First-principles data

## Bi2 F2 O9 Rb2 Se3 (Cm), p-type carriers
HSE06 with spin–orbit coupling results
thermoelectric power at 900 K and a carrier density of 1e+18 cm⁻³: 735 μV/K
thermoelectric power at 900 K and a carrier density of 1e+19 cm⁻³: 537 μV/K
thermoelectric power at 900 K and a carrier density of 1e+20 cm⁻³: 338 μV/K
thermoelectric power at 900 K and a carrier density of 1e+21 cm⁻³: 135 μV/K

## MoO3 (R3c), electrons
r²SCAN with spin–orbit coupling results
thermoelectric power at 900 K and a carrier density of 1e+18 cm⁻³: -806 μV/K
thermoelectric power at 900 K and a carrier density of 1e+19 cm⁻³: -607 μV/K
thermoelectric power at 900 K and a carrier density of 1e+20 cm⁻³: -410 μV/K
thermoelectric power at 900 K and a carrier density of 1e+21 cm⁻³: -217 μV/K

## jervisite (NaScSi2O6), p-type carriers
r²SCAN with spin–orbit coupling results
thermoelectric power at 900 K and a carrier density of 1e+18 cm⁻³: 804 μV/K
thermoelectric power at 900 K and a carrier density of 1e+19 cm⁻³: 606 μV/K
thermoelectric power at 900 K and a carrier density of 1e+20 cm⁻³: 409 μV/K
thermoelectric power at 900 K and a carrier density of 1e+21 cm⁻³: 222 μV/K

## Rb3Co(CN)6 (rubidium cobalticyanide) (P21/c), p-type carriers
HSE06 with spin–orbit coupling results
remark: The holes are so heavy that they may hop rather than move in bands, which the calculation assumes
thermoelectric power at 900 K and a carrier density of 1e+18 cm⁻³: 845 μV/K
thermoelectric power at 900 K and a carrier density of 1e+19 cm⁻³: 647 μV/K
thermoelectric power at 900 K and a carrier density of 1e+20 cm⁻³: 448 μV/K
thermoelectric power at 900 K and a carrier density of 1e+21 cm⁻³: 251 μV/K

## SrVO2(PO4) (P21/c), electrons
r²SCAN with spin–orbit coupling results
remark: The electrons are so heavy that they may hop rather than move in bands, which the calculation assumes
thermoelectric power at 900 K and a carrier density of 1e+18 cm⁻³: -804 μV/K
thermoelectric power at 900 K and a carrier density of 1e+19 cm⁻³: -606 μV/K
thermoelectric power at 900 K and a carrier density of 1e+20 cm⁻³: -407 μV/K
thermoelectric power at 900 K and a carrier density of 1e+21 cm⁻³: -206 μV/K

## Cd1 Ga4 Sb4 Se1 (R3m), electrons as charge carriers
r²SCAN with spin–orbit coupling results
remark: The undoped crystal's own electrons and holes change the coefficient by 10 μV/K or more up to 10¹⁸ per cm³ at 600 K and up to 10¹⁸ at 900 K, and the second set's often at heavier doping and lower temperature too. Those values hang on the gap, and on giving electrons and holes the same relaxation time. r2SCAN usually makes a gap too narrow. HSE06 gives these bands a gap of 0.60 eV
thermoelectric power at 900 K and a carrier density of 1e+18 cm⁻³: -225 μV/K
thermoelectric power at 900 K and a carrier density of 1e+19 cm⁻³: -247 μV/K
thermoelectric power at 900 K and a carrier density of 1e+20 cm⁻³: -170 μV/K

## Ca2 N2 Zn1 (I4/mmm), electrons as charge carriers
r²SCAN with spin–orbit coupling results
remark: The undoped crystal's own electrons and holes change the coefficient by 10 μV/K or more up to 10¹⁹ per cm³ at 900 K, and the second set's often at heavier doping and lower temperature too. Those values hang on the gap, and on giving electrons and holes the same relaxation time. r2SCAN usually makes a gap too narrow. HSE06 gives these bands a gap of 1.63 eV
thermoelectric power at 900 K and a carrier density of 1e+18 cm⁻³: -292 μV/K
thermoelectric power at 900 K and a carrier density of 1e+19 cm⁻³: -547 μV/K
thermoelectric power at 900 K and a carrier density of 1e+20 cm⁻³: -365 μV/K
thermoelectric power at 900 K and a carrier density of 1e+21 cm⁻³: -170 μV/K

## Be2(BO3)F (R-3c), holes
r²SCAN with spin–orbit coupling results
thermoelectric power at 900 K and a carrier density of 1e+18 cm⁻³: 830 μV/K
thermoelectric power at 900 K and a carrier density of 1e+19 cm⁻³: 631 μV/K
thermoelectric power at 900 K and a carrier density of 1e+20 cm⁻³: 434 μV/K
thermoelectric power at 900 K and a carrier density of 1e+21 cm⁻³: 244 μV/K

## BiAlTeO6 (P312), electrons
r²SCAN with spin–orbit coupling results
thermoelectric power at 900 K and a carrier density of 1e+18 cm⁻³: -644 μV/K
thermoelectric power at 900 K and a carrier density of 1e+19 cm⁻³: -447 μV/K
thermoelectric power at 900 K and a carrier density of 1e+20 cm⁻³: -258 μV/K
thermoelectric power at 900 K and a carrier density of 1e+21 cm⁻³: -105 μV/K

## K1 Sb1 Sn1 (P63mc), p-type carriers
HSE06 with spin–orbit coupling results
thermoelectric power at 900 K and a carrier density of 1e+18 cm⁻³: 71 μV/K
thermoelectric power at 900 K and a carrier density of 1e+19 cm⁻³: 310 μV/K
thermoelectric power at 900 K and a carrier density of 1e+20 cm⁻³: 156 μV/K

## LaO(NO3) (lanthanum oxide nitrate) (Pcca), electrons as charge carriers
r²SCAN with spin–orbit coupling results
remark: The electrons are so heavy that they may hop rather than move in bands, which the calculation assumes
thermoelectric power at 900 K and a carrier density of 1e+18 cm⁻³: -848 μV/K
thermoelectric power at 900 K and a carrier density of 1e+19 cm⁻³: -649 μV/K
thermoelectric power at 900 K and a carrier density of 1e+20 cm⁻³: -451 μV/K
thermoelectric power at 900 K and a carrier density of 1e+21 cm⁻³: -251 μV/K

## CdPdF6 (R-3), holes
r²SCAN with spin–orbit coupling results
remark: The holes are so heavy that they may hop rather than move in bands, which the calculation assumes
thermoelectric power at 900 K and a carrier density of 1e+18 cm⁻³: 860 μV/K
thermoelectric power at 900 K and a carrier density of 1e+19 cm⁻³: 661 μV/K
thermoelectric power at 900 K and a carrier density of 1e+20 cm⁻³: 463 μV/K
thermoelectric power at 900 K and a carrier density of 1e+21 cm⁻³: 264 μV/K

## In2 Si1 Te1 (I-42d), electrons as charge carriers
HSE06 with spin–orbit coupling results
thermoelectric power at 900 K and a carrier density of 1e+18 cm⁻³: -406 μV/K
thermoelectric power at 900 K and a carrier density of 1e+19 cm⁻³: -257 μV/K
thermoelectric power at 900 K and a carrier density of 1e+20 cm⁻³: -188 μV/K

## B2 Rh5 Sc2 Si1 (P4/mbm), p-type carriers
r²SCAN with spin–orbit coupling results
remark: The undoped crystal's own electrons and holes change the coefficient by 10 μV/K or more up to 10²¹ per cm³ at 300 K, up to 10²¹ at 600 K and up to 10²¹ at 900 K, and the second set's often at heavier doping and lower temperature too. Those values, of which some even have their sign reversed, hang on the overlap, and on giving electrons and holes the same relaxation time. r2SCAN can close a real gap. HSE06 gives these bands no gap
thermoelectric power at 900 K and a carrier density of 1e+18 cm⁻³: -32 μV/K
thermoelectric power at 900 K and a carrier density of 1e+19 cm⁻³: -32 μV/K
thermoelectric power at 900 K and a carrier density of 1e+20 cm⁻³: -33 μV/K
thermoelectric power at 900 K and a carrier density of 1e+21 cm⁻³: -38 μV/K

## GaNbO4 (gallium orthoniobate) (Pnc2), electrons as charge carriers
HSE06 with spin–orbit coupling results
thermoelectric power at 900 K and a carrier density of 1e+18 cm⁻³: -872 μV/K
thermoelectric power at 900 K and a carrier density of 1e+19 cm⁻³: -674 μV/K
thermoelectric power at 900 K and a carrier density of 1e+20 cm⁻³: -476 μV/K
thermoelectric power at 900 K and a carrier density of 1e+21 cm⁻³: -277 μV/K

## Ca3SeO6 (R-3), holes
r²SCAN with spin–orbit coupling results
thermoelectric power at 900 K and a carrier density of 1e+18 cm⁻³: 857 μV/K
thermoelectric power at 900 K and a carrier density of 1e+19 cm⁻³: 659 μV/K
thermoelectric power at 900 K and a carrier density of 1e+20 cm⁻³: 460 μV/K
thermoelectric power at 900 K and a carrier density of 1e+21 cm⁻³: 263 μV/K